Calculated properties

* Mg₂CaZnO₄ (space group Pmm2, no. 25): r2SCAN (remark: doubtful: the cell and its end members may not have kept one structure) enthalpy of mixing ΔH_mix from the Pmmn end members MgZnO₂ and MgCaO₂ 34.00 meV per atom